According to B3LYP-D4/C-PCM, the first transition state in the aqueous cleavage of the Sn-O bond of Sn(CH3)2(OH)-OSn(OH)2CH3 (a cluster model of a tin-oxo resist) by HF (3 further explicit waters, etchant at 1 mol/L, a path on which the metal first binds the new group; at this point: Sn-F forms and 3 H transfers) has a Sn–O(leaving group) distance of 2.019 angstrom, an abs(ν_imag) of 94 cm^-1, a r(Sn–F, forming) of 2.544 angstrom and an angle of the bond being formed to the leaving-group bond of 80 °.